rhombohedral CdIn$_4$As$_4$S (R3m) (+1.5% equibiaxial strain in (10$\bar{1}$0)) was studied in SevenNet-0 (machine-learned potential), where its volume equals 29.5 Å³/atom.
hexagonal ordered W$_{0.5}$Mo$_{0.5}$Te$_2$ (P$\bar{6}$m2) was studied in r2SCAN+rVV10, where its lowest optical phonon at the zone centre (negative if imaginary) equals 22.75 cm⁻¹.
monoclinic ordered In$_{0.2}$Al$_{0.8}$Sb (Cm) (same cell size and shape as InGa$_4$Sb$_5$) was studied in GGA-PBEsol, where its computed smallest direct gap equals 1.162 eV.
Within GGA-PBEsol, monoclinic YSc$_2$GaN$_4$ (Cm) (under an applied pressure of 16 GPa) is found to have a computed smallest direct gap of 1.245 eV.
Within GGA-PBE, orthorhombic Ga$_3$SbN$_4$ (Amm2) (same cell size and shape as Ga$_3$AlN$_4$) is found to have a density of states within about 0.2 eV of the Fermi level of 0.270 states/eV per atom.
gallium arsenide was studied in PW91, where its hole mass (harmonic mean over directions) equals 0.067 m_e. Measurements on it find a hole mass of 0.5 m_e (zinc blende).
Within GGA-PBEsol, an atomically thin sheet of arsenic triselenide (uniaxially strained by +2.4% along a shortest lattice vector, transverse dimensions unchanged) is found to have an electron affinity of 4.72 eV.
Within rSCAN, tetragonal niobium dioxyfluoride (P4/mmm) is found to have a volume of 15.1 Å³/atom.
Within GGA-PBEsol, MgZnO2 (R3m) (+2.4% biaxial strain in the (0001) plane) is found to have a strain normal to the (0001) plane of -1.757 %.
Within PBE+D3(BJ), trigonal ordered MoS$_{1.5}$Se$_{0.5}$ (P3m1) (+3% equibiaxial strain in (0001)) (remark: doubtful: the gap is so narrow that the bands may be inverted) is found to have a mean electron effective mass of 0.58 m_e.
Within PBE+U, BaFeMn2O6 (C2/m) is found to have a net magnetic moment of 1.20 μB/atom.
Within LAK, trigonal MnWSb$_2$ (P$\bar{3}$m1) is found to have a net magnetic moment of 0.91 μB/atom.
Within PET-MAD-S 1.6 (machine-learned potential), cubic Cl6NaRb2Sb (No. 225) is found to have a volume of 30.4 Å³/atom.
Within r²SCAN, trigonal Ga$_6$P$_2$As$_3$Sb (P3m1) is found to have a density of 6.016 g/cm³, a mean distance to the nearest neighbour of 2.585 Å, a lattice constant a of 3.719 Å, a lattice constant c of 19.05 Å and a mean distance from the Ga site to its first shell of neighbours of 2.648 Å.
Within HSE, epsilon-FeSi (P213) (+1% biaxial strain in the (111) plane, other dimensions held) (remark: doubtful: the k-points may have missed a band edge, or a crossing of bands) is found to have a computed band gap of 1.45 eV. Experiment gives unstrained FeSi (P213) a band gap of 0.04 eV (approximate, correlated semiconductor, low-temperature gap).
K2TaNbO6 (Pm) (-1.5% biaxial strain in the (001) plane) was studied in r²SCAN, where its volume equals 12.7 Å³/atom.